Computed values

DFT-r2SCAN gives interstitial V next to a vacancy of Co in CoSi2 (Fm-3m) (in a hole beside the vacant site) (remark: not checked against measurements) a formation energy relative to that of V on Co's site of -1.35 eV, an E$_{f}$ − E$_{f}$,min for V sites, Co-rich limit bounded by zero native defect formation energy of 1.46 eV, an E$_{f}$ − E$_{f}$,min for V sites, Si-rich limit bounded by zero native defect formation energy of 0.53 eV and a formation energy relative to the most stable V site, at the midpoint of the chemical potential range of 0.99 eV.
DFT-HSE06 gives Mn substituting for Al in α-Al$_{2}$O$_{3}$ (0 charge state, S = 2, near-C1 symmetry) a total spin population on the Al atoms of 0.03 electrons, a total spin population on the Mn atoms of 3.73 electrons and a total spin population on the O atoms of 0.24 electrons.